DFT results

| Compound | Case | Method | Remark | Partial charge (Bader) on the reacting silicon at the transition state [e] | Partial charge (Bader) on the reacting oxygen at the transition state [e] | Partial charge (Bader) on the reacting carbon at the transition state [e] |
|---|---|---|---|---|---|---|
| amorphous SiO2 surface with a coverage of 4.1 OH/nm² | etch step (*O)3SiF + CF2(g) → (*O)2SiF-CF2-*O (CF2 inserting into the Si-O back bond), at a site with one Si that starts bonded to F at 1.56, O at 1.61, O at 1.62 and O at 1.63 Å, whose 1.61 Å bond breaks, 1.45 nm² cell | r2SCAN+rVV10 | one patch of a glass that a learned potential made; one site of one small amorphous model; the surface is metastable, as it has a lower form; charges from the smooth valence density | 3.22 | -1.47 | 1.21 |